Simulation summary

Compound & Case & Functional & Remark & Result \\
\hline
Ga-doped polar orthorhombic Hf0.5Zr0.5O2 (Pca2₁) with Ga on 6.25% of cation sites and charge-compensating vacancies on 1.56% of O sites & (001) film at +1% biaxial strain, one quasi-random Hf15Zr15Ga2O63 cell, uniform polarization reversal through the tetragonal structure & HSE06 on r2SCAN+rVV10 geometries & the tetragonal structure is distorted & calculated bandgap energy (at the transition state) 5.17 eV \\
bare Ru(0001) & Si atom (in BrSi; bonded to Br, and to 3 Ru of the surface) of reacted SiBr4 (split into BrSi (on Ru) and 3 × Br (on Ru)), coverage 0.99 per nm² & PBEsol ΔSCF on r2SCAN+rVV10 geometries & not checked against measurements; other products may be lower & Si 2p3/2 BE shift from Si with 4 bonded Br neighbors in SiBr4 vapor (WF of the adsorbate-free surface added) -4.87 eV \\
the gas-phase dissociation Ga(NCO)2⁻ → Ga(NCO)⁻ + NCO & - & ωB97M-V//ωB97X-D3(BJ) & not checked against measurements & 0 K dissociation energy 4.89 eV \\
Cl atom loss from gaseous Si(SiH3)Cl3 to form Si(SiH3)Cl2 & - & B2GP-PLYP-D3(BJ)//ωB97X-D3(BJ) & not checked against measurements & BDE at 0 K 4.53 eV \\